Compound	Symmetry	System	Theory	Remark	Result
CuPdTi2	#123	-	HSE06	-	elastic-constant Debye temperature TD 338.4 K
HgAg2GeTe4	#82	-	PBEsol	-	formation energy per atom -0.06 eV per atom
zinc pyroarsenate (Zn2As2O7)	#15	-	PBEsol	doubtful: two programs disagree under PBEsol	calculated band-gap energy 2.00 eV
FeMn2Nb3	#123	-	PBEsol	-	atomic volume 13.9 Å³ per atom
Cd5S4Se	#160	under 2 GPa	r2SCAN	-	lowest zone-center optical phonon frequency (negative if imaginary) 24.15 cm-1
rock-salt titanium monocarbide	-	+2% uniaxial deformation along [111]	HISS	-	density of electronic states g(E) within roughly 0.2 eV on either side of the Fermi level 0.085 states/eV per atom; strain energy 6.460 meV/atom; uniaxial stress (tension positive) 10.68 GPa
GaFe2Zr	#225	in the TiFe2Ga lattice	PBEsol	without LO-TO splitting	highest phonon wavenumber at q = 0 (without LO–TO splitting) 297 cm-1
Ga2Ag2STe3	#5	-	PBEsol	-	electron effective mass 0.06 m₀
β1-AlCu3	-	+0.75% uniaxial deformation along [111]	BLYP	without LO-TO splitting	highest phonon wavenumber at q = 0 (without LO–TO splitting) 262 cm-1
ZrCaP2O8	#164	-	LDA	-	calculated minimum direct band gap 3.587 eV
V2Te	#129	-	LDA	-	atomic volume 17.1 Å³ per atom
SnSi3	#187	-	PBEsol	-	density of electronic states g(E) within roughly 0.2 eV on either side of the Fermi level 0.120 states/eV per atom